Simulation summary

With PBEsol on rescaled r²SCAN geometries, we obtain for an unsupported (001) film with a thickness of 1.17 nm, made of MoSi₂ in I4/mmm (9 atomic layers, both faces Si-terminated and cut 1.29 Å above the next Mo layer, with 9.7 O atoms/nm² adsorbed in an ordered layer on the top face) (remark: not checked against measurements; partly reconstructed from the ideal cut) an adsorption energy per O atom relative to ½ O₂ (negative = bound, no ZPE) of -3.04 eV.
With PBEsol on rescaled r²SCAN geometries, we obtain for an unsupported (110) film with a thickness of 1.82 nm, made of NiAl in Pm3̄m (9 atomic layers, with 8.6 O atoms/nm² adsorbed in an ordered layer on the top face) (remark: not checked against measurements) an adsorption energy per O atom relative to ½ O₂ (negative = bound, no ZPE) of -3.51 eV.